Calculated properties

SevenNet-0 (machine-learned potential) gives ordered Mg₀.₂₅Zn₀.₇₅O (Imm2, No. 44) a formation energy of -1.72 eV per atom.
PBE predicts that HfZrN2 (P-6m2) has a formation energy of -1.72 eV per atom.
PET-OMat-S (machine-learned potential) predicts that CsKAgSbCl₆ (F4̄3m, No. 216) has a formation energy of -1.43 eV per atom.
LDA predicts that SbInSe2Te (Cm) has a formation energy of -0.32 eV per atom.
r2SCAN predicts that PdSn (Pnma, No. 62) has a formation energy of -0.51 eV per atom.
r2SCAN gives rock salt HfN a formation energy of -1.88 eV per atom. As measured, it has a formation enthalpy of -88.2 kcal/mol (B1, 298 K).
SevenNet-0 (machine-learned potential) predicts that Pb₃Cd₃Se₂STe₃ (Cm, No. 8) has a formation energy of -0.45 eV per atom.
PBE predicts that ordered Ga₀.₅Al₀.₅As₀.₅Sb₀.₅ (Pm, No. 6) has a formation energy of -0.25 eV per atom.